DFT results

| compound | space group | case | theory | remark | result |
|---|---|---|---|---|---|
| Ag2AuIn (11-20) surface | P3m1 | 6.0 Å film | WC | doubtful: it includes the strain energy of another functional's geometry | surface energy 0.96 J/m2 |
| Sn4PtS10 | C2/m | - | DFT (LDA) | - | calculated smallest direct gap 1.433 eV |
| Mo8Ta2W (100) surface | C2/m | 15.5 Å film | DFT-PBEsol | - | density of states within about 0.2 eV of the Fermi level 0.700 states/eV per atom |
| Al3Mg3RhSi2 | P31m | neutral Rh_Si center, 54-atom cell, from the pure elements | DFT-PBEsol | doubtful | defect formation energy -0.70 eV |